Simulation summary

AlNiRuTi [F-43m], Mn atom occupying a Ni lattice site (Mn_Ni), 1 out of 8 / r2SCAN / DOS within ~0.4 eV of EF: 0.544 states/eV per atom
TiCo [Pm-3m], Ga substituting for Co, 1 in 16 / r2SCAN / DOS within ~0.4 eV of EF: 0.664 states/eV per atom / spin polarisation in the vicinity of the Fermi level: 62.03 % / total spin magnetic moment of the cell: 13.88 Bohr magnetons / highest spin moment of any atom: 1.355 Bohr magnetons
Sr4Ba4SiGe3 [P-43m] / PBEsol+D3(BJ) (remark: doubtful: it includes the strain energy of another functional's geometry) / E_form: -0.50 eV atom⁻¹
HfZr3P4 [P3m1] / r2SCAN+SOC / DOS within ~0.4 eV of EF: 0.289 states/eV per atom
TlRbI2 [R-3m] / PBEsol (remark: doubtful: it relaxed to a cell whose proportions differ from the given one's by over 8%) / cell volume per atom: 44.7 Å^3/atom
orthorhombic CuLa2O4 / PBEsol / DOS within ~0.4 eV of EF: 0.154 states/eV per atom
InMn2GaO6 [R3], neutral Ga-on-Mn antisite (site 1 of 2), 40-atom cell / r2SCAN+rVV10 / total spin magnetic moment of the cell: 28 Bohr magnetons / highest spin moment of any atom: 4.091 Bohr magnetons
CuMnNiGeO6 [R3] / optPBE-vdW (remark: not the ground state; doubtful: it includes the strain energy of another functional's geometry) / E_form: -1.37 eV atom⁻¹
GdTe2 (1 0 0) surface [P4/nmm], 8.8 Å thick layer / PBEsol+SOC / magnetic moment per atom: 2.32 μB/atom
SrIn2SnO6 [R-3], (11-20) surface, 5.5 Å film / PBEsol / γ_surf: 0.94 J/m²
Zr4InSiC2 [P-6m2] / r2SCAN+SOC / DOS within ~0.4 eV of EF: 0.343 states/eV per atom
Zn2Cd2S3Te [P3m1] / PBEsol / cell volume per atom: 24.1 Å^3/atom
AlCoNb [I4mm], Mn atom occupying a Nb lattice site (Mn_Nb), 1 out of 9 / PBEsol / energy of substitution: 0.45 eV
Ti2Pt3Ni3 [Pmmm] / PBEsol / DOS within ~0.4 eV of EF: 0.563 states/eV per atom
FeK2GeTe4 [I-42m], Sb atom occupying a Fe lattice site (Sb_Fe), 1 out of 4 / r2SCAN / computed HOMO-LUMO energy gap ΔEHL: 0.000 eV
LaCoC [P21/c], (010) surface, 9.3 Å film / r2SCAN / WF: 2.51 eV
CrTl2NaCl6 (10-10) surface [P-3m1], 11.9 Å thick layer / r2SCAN+rVV10 (remark: doubtful: it includes the strain energy of another functional's geometry) / γ_surf: 0.16 J/m²
Ba2Sr7 [P-3m1], (10-10) surface, 11.6 Å film / r2SCAN+D3(BJ)+SOC (remark: doubtful: it includes the strain energy of another functional's geometry) / γ_surf: 0.47 J/m²
SnPb4Se2Te3 (1 0 0) surface [I4mm], 6.7 Å thick layer / WC (remark: doubtful: it includes the strain energy of another functional's geometry) / γ_surf: 0.51 J/m²
RuY2Ca [P4/mmm] / PET-MAD-S 1.6 (machine-learned potential) / cell volume per atom: 28.5 Å^3/atom
NiV2Se4 [C2/m], (010) surface, 6.7 Å film / HSE06 / computed bandgap energy: 0.00 eV
Mo5W4Zr (1 1 0) surface [P4/mmm], 8.9 Å thick layer / PBEsol / WF: 4.66 eV
HgTl2SiTe4 [I-42m], neutral vacant Si site (Va_Si), 32-atom supercell / r2SCAN / mean radial displacement of the defect's first coordination shell (positive outward): 0.588 Å / maximum host-atom displacement Δr_max: 0.932 Å
La2Mg5Ca [I4/mmm] / PET-OMAD-S (machine-learned potential) / cell volume per atom: 27.6 Å^3/atom
Bi3Pd2Ba [R-3m] / HSE06 / DOS within ~0.4 eV of EF: 0.309 states/eV per atom
SrTa3O6 [R3m], neutral Ta vacancy, 50-atom cell, from the pure elements / r2SCAN / E_form: -0.59 eV
AlSbSe4 [C2/m], neutral vacant Sb site (Va_Sb), relative to the pure elements, supercell of 36 atoms / r2SCAN+D3(BJ) / E_form: 3.05 eV
Bi2O2Se [C2/c] / SevenNet-l3i5+D3(BJ) (machine-learned potential) / lowest zone-center optical phonon frequency (negative if imaginary): 55.64 1/cm
cubic Laves phase Co2Sc, neutral vacant Sc site (Va_Sc), supercell size: 24 atoms, chemical potential limit: Sc-rich / PBEsol / E_form: 3.04 eV
Cu6TiGeSe8 [I-4m2], neutral vacant Se site (Va_Se) (next to 3 Cu and 1 Ti), 32-atom supercell / LDA / DOS within ~0.4 eV of EF: 0.430 states/eV per atom
RbTlCdSe2 [C2/m] / HSE06 / computed largest spacing between adjacent energy levels near the Fermi level: 2.266 eV / computed HOMO-LUMO energy gap ΔEHL: 2.266 eV
PdLaSb2, (100)-oriented slab, ≈9 Å thick, Sb → Bi substitution at the outermost Sb sites / PBEsol / computed bandgap energy: 0.00 eV